DFT results

At the LDA on r²SCAN+rVV10 geometries level, a Pca2_1 Hf0.5Zr0.5O2(111) ferroelectric capacitor with Pt(111) electrodes under short-circuit boundary conditions (6 cation planes thick, ordered alloy, fcc Pt strained to fit the film, abrupt single-domain model, polarization counted from cubic fluorite, with La in place of all the outermost cations and 1/2 O removed for each outermost cation at its top interface, polarized away from the top interface) (remark: not checked against measurements; an electrode reconstructed in the reference capacitor) shows a shift of the top interface's electron barrier from the stoichiometric interface's of 0.91 eV.